Calculated properties

r2SCAN gives a Ge-on-La substitution adjacent to interstitial O (Ge_{La}–O_{i}) in hexagonal La2O3 (P-3m1, #164) (charge -1, on the O site with 4 La at 2.37 to 2.45 Å, atom: Ge with 4 O at 1.74 to 1.80 Å, part of the defect) a QTAIM atomic charge of Ge in the ground state of 2.38 e. r2SCAN on r2SCAN+rVV10 geometries predicts that a surface Ge atom (bonded to 3 Ge, and to Co of the adsorbate; 0.5 Å below the adsorbate-free surface's top heavy atom) beside intact adsorbed CoCp(CO)2 on Ge(100)-p(2×2) (clean, buckled dimers) (areal coverage of 0.78 per square nanometer) has a Q_Bader of Ge (ground state) of 0.07 e and a net Bader charge of the core-ionized germanium atom, core-hole charge included of -0.24 e. r2SCAN gives a Ge-on-Ga substitution adjacent to a Zn-on-Ga substitution (Ge_{Ga}–Zn_{Ga}) in GaN (charge 0, atom: Ge with 4 N at 1.85 to 1.89 Å, part of the defect) a QTAIM atomic charge of Ge in the ground state of 2.03 e.